Calculated properties

DFT-PBE predicts that orthorhombic TiW2SiB4 (Pmmm) has a density of 10.15 g cm⁻³, an energy relative to competing phases of 111 meV/atom, a cohesion energy of 6.96 eV/atom and a D(EF) of 0.21 per eV per atom.
r2SCAN+U+rVV10 gives Mn2O2(SeO3) (P21/m) an enthalpy of formation of -1.58 eV/atom.
r2SCAN+U gives Eu2IF3 (P-3m1) a valence energy difference E(3+) − E(2+) of 2.88 eV per ion and a volume contraction on going from the divalent to the trivalent state of 4.1 %.
DFT-r2SCAN gives orthorhombic Ni4SnAs3 (Imm2) a net spin moment of 0.00 μB per atom.
r2SCAN+U predicts that Ni5O6 (P4/mmm) has an enthalpy of formation of -0.99 eV/atom.
r2SCAN+rVV10 gives orthorhombic Li2BaTe2 (Pnma) a density of 4.68 g cm⁻³, an energy relative to competing phases of 17 meV/atom and a cohesion energy of 3.63 eV/atom.
r2SCAN+rVV10 predicts that tetragonal Tl2PbCdTe4 (I-42m) has a density of 7.86 g cm⁻³, an energy relative to competing phases of 74 meV/atom, a cohesion energy of 2.71 eV/atom and a D(EF) of 0.07 per eV per atom.
DFT-r2SCAN predicts that LaMnGe3 (P63/mmc) has a net spin moment of 0.62 μB per atom.
DFT-r2SCAN gives cubic PdCuBe2 (Fm-3m) a calculated band gap Eg of 0.00 eV.
r2SCAN+rVV10 gives rhombohedral AgPbCl3 (R3c) a bulk modulus B of 30 GPa.
DFT-r2SCAN predicts that trigonal TlBi2O6 (P-31m) has an enthalpy of formation of -0.83 eV/atom.
DFT-PBE predicts that orthorhombic ScNi2Ga (Pnma) has a density of 6.53 g cm⁻³, an energy relative to competing phases of 63 meV/atom, a cohesion energy of 4.58 eV/atom and a D(EF) of 0.77 per eV per atom.
DFT-r2SCAN predicts that Pd6Ag2B (P-3m1) has a cell volume per atom of 14.7 A^3/atom.
DFT-r2SCAN gives orthorhombic NbFeGe (Pnma) a density of 8.31 g cm⁻³, a cohesion energy of 5.35 eV/atom and a D(EF) of 0.47 per eV per atom.
r2SCAN+U predicts that rhombohedral K2InCrCl6 (R-3m) has a net spin moment of 0.00 μB per atom.
G₀W₀@r2SCAN predicts that tetragonal MgBeSiO4 (I-4) (start: r²SCAN) has a G0W0-corrected r2SCAN minimum direct band gap of 9.11 eV and a direct QP gap minus fundamental QP gap (G_0W_0 from r2SCAN) of 0.42 eV.
DFT-r2SCAN predicts that BaNbO3 (P63/mmc) has an enthalpy of formation of -3.04 eV/atom.
r2SCAN+rVV10 predicts that orthorhombic CsSrI3 (Cmcm) has an enthalpy of formation of -1.91 eV/atom.
DFT-r2SCAN predicts that KPtF6 (R-3) (remark: the magnetic order is undecided) has a largest local moment of 0.36 μ_B, a saturation magnetization of 0.10 T, an absolute value of the spin polarization at EF of 100 % and an energy of the lowest non-ferromagnetic order relative to the ferromagnetic state of 2 meV per magnetic atom.
r2SCAN+U predicts that trigonal KMnVO4 (P321) has a density of 3.04 g cm⁻³ and an energy relative to competing phases of -11 meV/atom.
DFT-PBE gives trigonal Ba3Mg4Cd2Sb6 (P-3m1) a calculated smallest direct band-gap energy Eg,dir of 0.14 eV.
r2SCAN+U predicts that orthorhombic TiVO4 (C2221) has a density of 4.01 g cm⁻³ and an energy relative to competing phases of 25 meV/atom.
DFT-HSE06 gives trigonal Tl4V2O7 (P-3m1) a calculated band gap Eg of 3.25 eV.
DFT-r2SCAN predicts that rhombohedral NaCN (R3m) has a calculated band gap Eg of 5.68 eV.
DFT-r2SCAN gives PbBe2TiO5 (R3m) a cell volume per atom of 10.5 A^3/atom.
DFT-PBE predicts that tetragonal I (I41/amd) has an enthalpy of formation of 0.12 eV/atom.
DFT-r2SCAN gives orthorhombic NaRhSnO4 (Imma) a cell volume per atom of 12.7 A^3/atom.
DFT-r2SCAN gives LaInGa (P63/mmc) a calculated band gap Eg of 0.00 eV.
DFT-PBE predicts that tetragonal Cr3N2 (I4/mmm) (spin-unpolarized) has a cell volume per atom of 9.0 A^3/atom.
the RPA on formation and cohesion (on PBEsol's orbitals) predicts that cubic Li2MgSn (F-43m) (remark: from white Sn) has a formation energy in the random phase approximation of -0.41 eV/atom.
r2SCAN+rVV10 predicts that tetragonal Tl2HgTiTe4 (I-42m) has a cell volume per atom of 31.7 A^3/atom.
DFT-r2SCAN predicts that orthorhombic La2Au3Sb (Pmm2) has a net spin moment of 0.00 μB per atom.